Simulation summary

Compound, System, Theory, Remark, Result
"bcc Mo Σ23 asymmetric GB (40.5°, (5 1̄4 3)/(5̄ 1̄3 6)) with an interstitial O atom", "site 27 of 86, sorted from most to least stable with an ML potential, 0.66 solute atoms nm⁻²", r2SCAN + Landauer transport, this method missed its lab check on pure metals' clean boundaries, impurity-induced excess boundary resistance (resistance × area) 0.038 fΩ m²; Sharvin-corrected specific resistance 0.965 fΩ m²; mean electron reflectivity seen from the (5 1̄4 3) grain 54.4 %; mean electron reflectivity seen from the (5̄ 1̄3 6) grain 53.7 %; area-normalized Landauer conductance 0.5598 ×10¹⁵ S/m²
free pair of neutral gold and lead atoms, "lowest state found, E(AB) − E(A) − E(B)", scalar-relativistic r2SCAN, not checked against measurements, potential energy of interaction with the atoms 1 Å apart 402.1 eV; potential energy of interaction with the atoms 1.1 Å apart 258.3 eV
gaseous ZnF2⁻, "doublet, anion of: zinc difluoride", ωB97X-D3(BJ), -, net Hirshfeld charge on the Zn atom 0.01 e; Hirshfeld net atomic charge on each fluorine -0.50 e; Hirshfeld spin population on the Zn atom 0.86; Hirshfeld spin population per F atom 0.07
YAG (Y₃Al₅O₁₂), C_O, DD-RSH-CAM, the host's gap may be too wide, (2+/4+) transition level above the valence band 4.01 eV; (2+/4+) transition level below the conduction band 4.07 eV; (1+/2+) double donor level above the valence band 4.20 eV; (1+/2+) double donor level below the conduction band 3.89 eV; (2-/1-) double acceptor level above the valence band 6.24 eV; (2-/1-) double acceptor level below the conduction band 1.85 eV
a 4-atom Ir cluster on Cu(111), unreacted with the surface, r2SCAN+rVV10, "this method missed its lab check; a larger cell may hold a lower, longer shape", energy of the heaped or upright form less the flat-lying form 1.86 eV
"monoclinic Hf₀.₅Zr₀.₅O₂, space group P21/c, doped with chromium (6.25% of cation sites) and containing 1.56% compensating oxygen vacancies", "fully relaxed, single Hf₁₅Zr₁₅Cr₂O₆₃ SQS", r²SCAN, not checked against measurements, orientationally averaged ε_∞ 4.72
elementary step AlClI₃* → AlClI₂* + I* at the Al/Ni-terminated (110) surface of NiAl, -, r2SCAN+rVV10//rev-vdW-DF2, this method puts whole depositions too far uphill; an adsorbate has partly split; a pose with a barely broken bond is lower, reaction energy for separately adsorbed reactants and products 0.02 eV
ZrO₂ (polar orthorhombic Pca2₁) doped with Cr on 6.25% of the cation sublattice and charge-balanced by vacancies on 1.56% of O sites, "cell relaxed to zero stress, single Zr₃₀Cr₂O₆₃ SQS, lowest-energy polarization inversion path found with no imposed uniformity, 32 f.u.", LDA, not checked against measurements; the saddle is unconfirmed, switching barrier E_b 24.5 meV per formula unit